Computed values

orthorhombic CsNa2Bi (space group Pmmn), neutral Va_Bi, 32-atom supercell, referenced to the pure elements by PET-OMat-S (machine-learned potential) => E_f 2.02 eV
orthorhombic Sr2CuO3 (space group Immm), Sb_Cu, substituted fraction x = 1/5 by PBEsol (remark: doubtful: the average over energy may be far from the value at the Fermi level itself, and can even change the other way) => density of states within about 0.4 eV of the Fermi energy 0.146 states/eV per atom